Task: estimate the r2SCAN+D3(BJ) result for Ga2PAs (F-43m) (remark: doubtful: it includes the strain energy of another functional's geometry).
Answer: E − E(P-4m2 ordering) 1.502 meV atom⁻¹